When the point defect Vac_Co^{0} (14-fold site) in orthorhombic Fe5Co6Si in Immm (24-atom host supercell, chemical potentials taken from the elemental phases) is calculated with r²SCAN+rVV10, the formation enthalpy is 1.8 eV.
When the point defect Sc_Sr^{0} (site 2 of 2) in trigonal Sr3ScTa2O9 in P-3m1 (30-atom host supercell, chemical potentials taken from the elemental phases) is calculated with r²SCAN+SOC (remark: doubtful: it includes the strain energy of another functional's geometry), the formation enthalpy is 2.5 eV.